crystal & space group & theory & remark & magnetization M [μB per atom] \\
\hline
tetragonal K$_{5}$Ag$_{8}$ScF$_{32}$ & P422 & r²SCAN & - & 0.00 \\
tetragonal Zn$_{2}$Ga$_{3}$Ge$_{5}$ & P$\bar{4}$2m & r²SCAN & - & 0.00 \\
triclinic silicon monoselenide & P1 & r2SCAN+rVV10 & - & 0.00 \\
orthorhombic lutetium nickelate & Pnma & r2SCAN+U & - & 0.20 \\
monoclinic Ti$_{2}$Ni$_{3}$Bi$_{3}$ & C2/m & r2SCAN+rVV10 & - & 0.00 \\
Ag2ZnSb & P21/c & r2SCAN+rVV10 & - & 0.00 \\
cubic Hg$_{6}$SiPo$_{4}$S$_{4}$ & F$\bar{4}$3m & r2SCAN+rVV10 & - & 0.00 \\
hexagonal Y$_{3}$ScSi$_{3}$ & P6$_{3}$/mcm & r²SCAN & - & 0.00 \\
orthorhombic HgTa$_{4}$O$_{11}$ & Ima2 & r2SCANh & - & 0.00 \\
triclinic CuSnOF$_{7}$ & P1 & r2SCAN+rVV10 & - & 0.00 \\
orthorhombic MnCo$_{2}$Ir & Pmmm & r²SCAN & - & 1.25 \\
Ti4Mn6AlGe & P-3m1 & r²SCAN & the magnetic order is undecided & 0.00 \\